CHNH$_2$* on Al/Rh-terminated RhAl(110) by rev-vdW-DF2 -> d$_{min}$(C–Rh), adsorbate C to surface Rh 1.98 Å, carbon–hydrogen bond length in the adsorbate 1.10 Å, carbon–nitrogen bond length in the adsorbate 1.32 Å, longest intra-adsorbate N-H bond length 1.03 Å
Rh(C5H7O2)3 adsorbed on the (111) facet of Rh, acac: acetylacetonate by rev-vdW-DF2 -> d$_{min}$(C–Rh), adsorbate C to surface Rh 2.15 Å, d$_{min}$(O–Rh), adsorbate O to surface Rh 2.03 Å, maximum C-C bond length within the adsorbate 1.52 Å, longest intra-adsorbate Rh-O bond length 2.08 Å, longest intra-adsorbate C-O bond length 1.41 Å